crystal  system  method  remark  shortest Co–Co bond [Å]  upper end of the Co–Co bond-length range [Å]  substrate–adsorbate bond distance d(Co–F) [Å]
adsorbate-free Co (0001) facet  surface Co atom (bonded to 9 Co, and to 2 F of the adsorbate; 0.1 Å above the adsorbate-free surface's top heavy atom) beside reacted XeF2 (split into Xe (with no bond to the surface) and 2 × F (on Co)), θ = 1.19 nm⁻²  r2SCAN+rVV10  other products may be lower  2.44  2.60  2.06